Simulation summary

| Formula | Space group | System | Method | Remark | Result |
|---|---|---|---|---|---|
| monoclinic Mo2Re2S5Te3 | Pm | - | HSE06+D3(BJ) | - | density of states within about 0.4 eV of the Fermi energy 0.296 states/eV per atom |
| trigonal Ni3Au2CuSn6(10-10) slab | P-3m1 | 7.0 Å film | DFT (LDA) | doubtful: it includes the strain energy of another functional's geometry | surface formation energy 1.30 J m-2 |
| monoclinic Mg3Ag2Ga9(100) slab | C2/m | 12.0 Å film | N12 | - | WF 3.70 eV |
| orthorhombic Cs2YbBrCl3 | Immm | - | PET-OMat-S (machine-learned potential) | - | highest phonon frequency at q = 0 for the cell used in the calculation 239.9 cm⁻¹; E_mix (ref. Cs2YbCl4 and Cs2YbBr4, both I4/mmm) 13.17 meV per atom |
| cubic MgScPtCu | F-43m | neutral missing platinum atom, 32-atom cell | DFT-PBEsol | - | density of states within about 0.4 eV of the Fermi energy 0.582 states/eV per atom |
| Nb2WTiC4 | R3m | (11-20) surface, 6.2 Å film | DFT-HSE06 | - | density of states within about 0.2 eV of the Fermi energy 0.312 states/eV per atom |
| monoclinic ZrCl2I2 | P2/c | bromine incorporated on the chlorine sublattice, 1 in 12 | r2SCAN+D3(BJ) | - | substitutional energy 0.44 eV |
| CdCN2 | R-3m | (11-20) surface, 15.9 Å film | DFT-r2SCAN | - | ionisation energy 5.06 eV |
| tetragonal CuSn4(100) slab | P4/nbm | 9.4 Å film | HSEsol+SOC | doubtful: it includes the strain energy of another functional's geometry | surface formation energy 0.67 J m-2 |
| trigonal Au4In3Sn2Sb | P3m1 | neutral missing gold atom (next to 1 Au, 4 In and 3 Sn), 30-atom cell, from the pure elements | DFT-r2SCAN | - | E_form 0.97 eV |
| trigonal Sr3Ga3Si2SbO14 | P321 | lead incorporated on the gallium sublattice, 1 in 6 | DFT-HSE06 | - | cell parameter a 8.393 Å; lattice parameter c 5.174 Å; average of the 4 shortest interatomic distances from the doping site 2.172 Å; relative change in volume per atom 3.735 % |
| LaInO | P4/nmm | (100) surface, 4.0 Å film | HISS+SOC | doubtful | density of states within about 0.2 eV of the Fermi energy 0.425 states/eV per atom |
| Sc3Ru2Pt | P-3m1 | - | BEEF-vdW | - | density of states within about 0.4 eV of the Fermi energy 0.438 states/eV per atom |
| tetragonal Rh2Pt | I4/mmm | - | DFT-PBEsol | - | lowest zone-center optical phonon frequency (negative if imaginary) 124.9 cm⁻¹ |
| kesterite-type Cu2ZnSnS4 | - | silver incorporated on the tin sublattice, 1 in 4 | DFT-r2SCAN | - | substitutional energy 1.80 eV |
| trigonal TiTa3Nb2C3 | P3m1 | neutral missing tantalum atom (site 1 of 3), 36-atom cell, from the pure elements | DFT-PBEsol | - | E_form 5.93 eV |
| Yb3Pd4 | R-3 | neutral He interstitial, 28-atom cell, Pd-rich | BEEF-vdW | doubtful: it includes the strain energy of another functional's geometry | E_form 2.07 eV |
| cubic MgScNiCu | F-43m | neutral magnesium on the copper site, 32-atom cell | MGGAC | - | density of states within about 0.4 eV of the Fermi energy 0.632 states/eV per atom |
| cubic Pt3In7 | Im-3m | - | DFT-PBEsol | - | density of states within about 0.4 eV of the Fermi energy 0.246 states/eV per atom |
| η-Ti3Cu3O | - | iron incorporated on the copper sublattice (6-fold site), 1 in 12 | DFT-r2SCAN | - | cell parameter a 11.17 Å; average of the 6 shortest interatomic distances from the doping site 2.442 Å; relative change in volume per atom 0.528 % |
| cubic TiFeIrGa | F-43m | palladium incorporated on the iridium sublattice, 1 in 8 | r2SCAN+rVV10 | doubtful: it includes the strain energy of another functional's geometry | substitutional energy 0.95 eV |
| VOF | P41212 | - | DFT-PBEsol | - | density of states within about 0.4 eV of the Fermi energy 0.644 states/eV per atom; spin polarisation near the Fermi level 99.98 %; maximum site-projected spin moment 1.585 μ_B |
| Zr5Si3N | P63/mcm | Sb substituting for Si, 1 in 12 | DFT-r2SCAN | - | cell parameter a 7.966 Å; lattice parameter c 5.619 Å; average of the 13 shortest interatomic distances from the doping site 3.075 Å; relative change in volume per atom 1.247 % |
| MgCd5Zn6S9Se3 | Cm | far pair | DFT-r2SCAN | doubtful: the reference from which the result counts may be unsound | energy of the pair relative to the two isolated defects 0.180 eV |